DFT (PBEsol) run on Mg2ZnSb2 (P3m1) finished: C33 = 80.89 GPa, C44 = 16.27 GPa, ν (Hill average) = 0.323, isotropic aggregate VP = 3.911 km s⁻¹, vt (polycrystal) = 1.999 km s⁻¹, elastic Debye temperature θD = 230.2 K
DFT (PBEsol) run on CoPt4 (I4/mmm), spins alternating (001) planes finished: length of lattice vector a = 2.718 Å, cell length c = 19.20 Å, density = 19.65 g/cm3, mean nearest-neighbor separation = 2.647 Å
r2SCAN+D3(BJ) run on ScICl (P1), -0.75% biaxial strain in the (001) plane finished: strain energy = 0.995 meV atom⁻¹, mean biaxial stress (tension positive) = -0.583 GPa
DFT (PBEsol) run on KNaSr2Cl6 (R3) finished: Hill-averaged shear modulus GH = 7.74 GPa, Young's modulus (Voigt–Reuss–Hill average) = 20.83 GPa, C11 = 33.92 GPa, C12 = 19.89 GPa, C13 = 17.46 GPa
hybrid DFT (HSE06) run on In2Ni3As (R-3m), on the lattice of Mg2Ni3As finished: N(E) within ~0.2 eV of EF = 0.252 states/eV per atom
SevenNet-0 (machine-learned potential) run on Cs2AlInC4O12 (P-1) finished: bulk modulus B = 41 GPa
DFT (r2SCAN) run on Ba2In7Sn (P-4m2) (remark: doubtful) finished: density = 6.486 g/cm3
PBEsol+DMFT run on Sr2NbO4 (I4/mmm) finished: maximum long-time d-shell magnetic moment in the paramagnetic phase = 0.371 Bohr magnetons, maximum instantaneous local moment of a d shell = 1.493 Bohr magnetons, effective mass enhancement = 1.422
PBEsol+DMFT run on CrRh4NiZn2 (P4/mmm) finished: maximum long-time d-shell magnetic moment in the paramagnetic phase = 1.975 Bohr magnetons, maximum instantaneous local moment of a d shell = 2.699 Bohr magnetons
DFT (r2SCAN) run on NpI3 (P63/m) (remark: doubtful) finished: hole conductivity effective mass (directional harmonic mean) = 4.363 m_e
PBEsol+D3(BJ) run on C2H2N6O4 (P21/c) finished: calculated smallest direct gap = 3.075 eV
DFT (LDA) run on YGaO3 (P4mm) finished: conduction-band effective mass = 0.33 m_e
rMS-RPBEl run on CoRu2PdGe4 (Pm) finished: N(E) within ~0.2 eV of EF = 0.297 states/eV per atom, electron spin polarization in an energy window around EF = -10.51 %, maximum local spin moment = 0.637 Bohr magnetons
MS-PBEl run on TiPtAl2 (P4/mmm), in the TiNiAl2 lattice finished: calculated bandgap energy = 0.00 eV
DFT (PBEsol) run on Ti3Si4 (C2/m) finished: N(E) within ~0.2 eV of EF = 0.612 states/eV per atom
DFT (r2SCAN) run on In2Al5P5As2 (R3m) finished: hole conductivity effective mass (directional harmonic mean) = 0.366 m_e